{"compound": "BaLiP", "space_group": "P6_3/mmc, no. 194", "method": "r2SCAN", "compression modulus [GPa]": 42}
{"compound": "K2CuVS4", "space_group": "Fddd", "method": "r2SCAN", "compression modulus [GPa]": 23}
{"compound": "Mg3Si9B36C", "space_group": "R3m, no. 160", "method": "r2SCAN", "compression modulus [GPa]": 168}
{"compound": "Er2Ni2Al", "space_group": "Immm", "method": "r2SCAN", "compression modulus [GPa]": 102}
{"compound": "InNa3Cl6", "space_group": "P-31c, no. 163", "method": "r2SCAN+rVV10", "compression modulus [GPa]": 23}
{"compound": "Sn4S5", "space_group": "I4/m, no. 87", "method": "r2SCAN", "compression modulus [GPa]": 50}
{"compound": "Pt8Zr", "space_group": "I4/mmm, no. 139", "method": "r2SCAN", "compression modulus [GPa]": 254}
{"compound": "Ga4Ni9Mn3", "space_group": "P4/mmm, no. 123", "method": "r2SCAN", "compression modulus [GPa]": 174}
{"compound": "Na3AsS4", "space_group": "I-43m", "method": "r2SCAN+rVV10", "compression modulus [GPa]": 28}
{"compound": "scheelite-type BiLiF4", "method": "r2SCAN+rVV10", "compression modulus [GPa]": 82}
{"compound": "iron orthotitanate (Fe2TiO4)", "space_group": "C2/c, no. 15", "method": "r2SCAN+U", "compression modulus [GPa]": 164, "lab value": "Fe2TiO4 (spinel, Fd-3m): bulk modulus = 147 GPa"}
{"compound": "Na2Al2TeS3", "space_group": "Fmm2", "method": "r2SCAN", "compression modulus [GPa]": 26}